Computed values

We ran BEEF-vdW on rescaled rev-vdW-DF2 geometries on S substituting for one Si atom at a depth of 2.8 Å in Si/Ti-terminated C54-TiSi<sub>2</sub>(131) (lattice constants ordered a < b < c) (remark: the same calculation in rev-vdW-DF2 missed its lab check on pure metals) and found that its substitution energy (S taken from gaseous H2S minus H2, Si returned to solid Si) is 0.02 eV and its segregation energy (from the like site 4.6 Å deep, negative if this site is favored) is 0.05 eV.